* gaseous WCl4(OiPr)2, name: tetrachlorodiisopropoxotungsten: G0W0@ωB97X-D3(BJ)//ωB97X-D3(BJ) (remark: not checked against measurements) negative of the energy of occupied level 31 relative to vacuum, counted from the highest, degenerate levels grouped 24.2 eV, negative of the energy of occupied level 32 relative to vacuum, counted from the highest, degenerate levels grouped 24.9 eV, negative of the energy of occupied level 33 relative to vacuum, counted from the highest, degenerate levels grouped 25.0 eV, negative of the energy of occupied level 34 relative to vacuum, counted from the highest, degenerate levels grouped 31.0 eV, negative of the energy of occupied level 35 relative to vacuum, counted from the highest, degenerate levels grouped 31.7 eV